DFT results

5-layer stack of MoS2 in AbA BcB CaC BcB CbC stacking, sites lettered from the bottom, anions in capitals by r²SCAN+rVV10 (remark: not checked against measurements) → absolute Γ-point VBM position (referenced to the vacuum above) -5.494 eV, fraction of the VBM probability density in layer 1 from the bottom 4 %, fraction of the VBM probability density in layer 2 from the bottom 24 %, fraction of the VBM probability density in layer 3 from the bottom 44 %, fraction of the VBM probability density in layer 4 from the bottom 24 %, fraction of the VBM probability density in layer 5 from the bottom 4 %
Ta on the Al site at the 180° domain boundary on the (10-10) plane in wurtzite AlN, the zigzag inversion boundary IDB*, charge +2, one defect per 185 Å² of wall, wall moving held flat by r²SCAN+rVV10 (remark: not checked against measurements) → DW migration barrier, defect-free, same wall area 6.034 eV
silicon carbide (SiC) (#186), 4H polytype, in uniaxial strain normal to (0001), lateral lattice held by r2SCAN → σ_true (tension, ε = 1.2%) 6.73 GPa, σ_true (tension, ε = 3%) 16.1 GPa, σ_true (tension, ε = 6%) 29.4 GPa, σ_true (tension, ε = 9%) 39.5 GPa, σ_true (tension, ε = 12%) 46.0 GPa, σ_true (tension, ε = 15%) 47.9 GPa
the first transition state in the aqueous cleavage of the Si-H bond of Si(GeH3)2F-H (a cluster model of SiGe) by HF, 3 further explicit waters, etchant at 1 mol/L, associative path; at this point: Si-F forms and H transfer by B3LYP-D4/C-PCM → length of the Si–H bond to the leaving group 1.479 Å, imaginary frequency (absolute value) 129 1/cm, internuclear distance of the nascent Si–F bond 2.364 Å, ∠(forming bond, bond to LG) 77 deg
gas-phase ion-pair dissociation e⁻ + SiF₂Cl → SiFCl⁺ + F⁻ + e⁻ by ωB97M-V//ωB97X-D3(BJ) (remark: not checked against measurements) → 0 K thermochemical threshold energy 11.18 eV
gas-phase silylation reaction NbCl₅ + SiHCl₃ → Nb(SiCl₃)Cl₄ + HCl by transition-state theory with Eckart tunneling on r²SCAN-D4//ωB97X-D3(BJ) (remark: not checked against measurements) → common logarithm of the high-pressure limiting rate coefficient in cm³ molecule⁻¹ s⁻¹ at 100 °C -32.7, common logarithm of the high-pressure limiting rate coefficient in cm³ molecule⁻¹ s⁻¹ at 200 °C -29.0, common logarithm of the high-pressure limiting rate coefficient in cm³ molecule⁻¹ s⁻¹ at 300 °C -26.5, common logarithm of the high-pressure limiting rate coefficient in cm³ molecule⁻¹ s⁻¹ at 400 °C -24.8
SiO₂-capped Si₀.₇₅Ge₀.₂₅(001) pseudomorphically strained to silicon, O vacancy (charge 0; 0.7 Å into the amorphous SiO2 from the interface; nearest its centre are Si at 1.3 Å, Si at 1.4 Å and O at 2.4 Å) in a stack by PBEsol on HSE06 geometries (remark: atoms' shifts narrowly missed their lab check; one small model of the interface; the alloy is an ordered stand-in) → initial-state shift in the 2p binding energy of one silicon atom caused by the defect centered 4.1 Å away 0.04 eV, initial-state shift in the 2p binding energy of one silicon atom caused by the defect centered 4.2 Å away 0.10 eV
aqueous-phase reaction of H₃PO₄ with the borosilicate glass cluster model SiF₃-OB(OH)₃⁻ that breaks the Si–O bond, 3 further explicit waters, etchant at 1 mol/L, associative path by ωB97M-V/SMD//B3LYP-D4 (remark: this method missed its lab check) → relative electronic energy of intermediate 3 (adduct, separated reactants as zero) -94.6 kJ mol⁻¹, electronic energy of the fourth transition state relative to the separated reactants (2 H transfers) -68.2 kJ/mol, IM4 adduct electronic energy relative to the sum of the isolated reactant energies -78.4 kJ mol⁻¹, electronic energy change from the separated reactants to the fifth transition state (silicon–oxygen bond cleavage) -71.6 kJ mol⁻¹, ΔEel(separated reactants → product complex) -84.0 kJ mol⁻¹
the aqueous equilibrium [Fe(H2O)6]²⁺ + C2H6O7P2²⁻ ⇌ [Fe(C2H6O7P2)(H2O)4] + 2 H2O, ligand, in any protonation state: 1-hydroxyethane-1,1-diphosphonate by PBE0-D3(BJ)/SMD//B3LYP-D4 with no outer waters (remark: the same calculation in ωB97M-V/SMD missed its lab check; the method's mean absolute error on like measurements is 8.8 log units) → log stability constant (log₁₀ K) at 25 °C 15.1
reactant complex of the gas-phase ligand exchange ZnCl2 + SiH3N(CH3)2 → Zn(N(CH3)2)Cl + SiH3Cl, singlet by ωB97X-D3(BJ) → r_Si–Cl (bond formed during the reaction) 3.43 Å, Si-Cl Mayer bond order (bond formed by the reaction) 0.05
the reaction SiH3OH* → SiH2OH* + H* on Mo(111) by harmonic transition-state theory on optB88-vdW//rev-vdW-DF2 (remark: the same calculation in rev-vdW-DF2 missed its lab check on barriers; it probably has a faster way to split) → lg(k_fwd/s⁻¹) at 200 °C 12.9, lg(k_fwd/s⁻¹) at 300 °C 12.9, lg(k_fwd/s⁻¹) at 400 °C 12.9, log10(k_rev/s⁻¹) at 300 °C, per site at unit coverages 1.9, log10 of the probability of reaction per surface impingement from the gas at 300 °C 0.0
clean NiAl(110) surface, surface Ni atom (bonded to 6 Al and 4 Ni, and to C of the adsorbate; level with the adsorbate-free surface's top heavy atom; one of 2 alike) beside intact adsorbed Mo(CO)6, coverage 1.08 per nm² by r²SCAN+rVV10 (remark: at best metastable, as a reacted form is lower) → shortest Ni–Al bond 2.47 Å, longest Ni–Al bond 2.57 Å, lower end of the Ni–Ni bond-length range 2.84 Å, largest bond length d(Ni–Ni) 3.05 Å, Ni–C bond length to the adsorbate 1.81 Å
amorphous In-Ga-Zn-O (In:Ga:Zn = 1:1:4), O atom (bonded to 1 Ga and 3 Zn; 3.56 Å from the defect) at interstitial H (charge +1; as a hydroxyl; nearest metals Ga at 2.5 Å, Zn at 2.5 Å, Zn at 2.5 Å, Zn at 2.6 Å and Zn at 2.9 Å) by HSE06 on r²SCAN geometries (remark: such values missed their lab check; a learned potential made the glass) → electric quadrupole coupling constant C_Q of the O-17 nucleus -3.34 MHz
Si (Fd-3m), interstitial K at the Frank partial of interstitial type, Burgers vector 1/3⟨111⟩, line along ⟨110⟩, fault plane (111), core structure: 5/7 ring, with every atom fourfold, one defect per 15.4 Å of line by r2SCAN → nearest-neighbour distance of K in the bulk, charge state +1 2.59 Å, Löwdin partial charge of K in the bulk for the +1 charge state 0.85 e
Al(Me-amd)I2/Al₃Sc(111) (Al/Sc termination), Me-amd: N,N'-dimethylacetamidinate by detailed balance with unit sticking on rev-vdW-DF2 (remark: this method missed its lab check on binding energies; an adsorbate has partly split; some starts fell apart, so it may be short-lived) → log10 of the desorption rate constant in s⁻¹ at 200 °C -1.9, log10 of the desorption rate constant in s⁻¹ at 300 °C 1.8, log10 of the desorption rate constant in s⁻¹ at 400 °C 4.4
amorphous Ga-Zn oxide (Ga:Zn = 1:5), Ga atom (bonded to 4 O; 3.57 Å from the defect) at an O vacancy holding one H (charge -1; as H on metal; the missing O was bonded to 1 Ga and 2 Zn; nearest metals Zn at 1.8 Å, Zn at 2.1 Å, Zn at 2.7 Å, Zn at 2.7 Å and Ga at 2.9 Å) by LAK on r²SCAN geometries (remark: such values missed their lab check; a learned potential made the glass; metals trap two of the electrons, and in HSE06 such forms are almost never as stable as charge +1) → gallium-71 quadrupolar coupling C_Q 10.7 MHz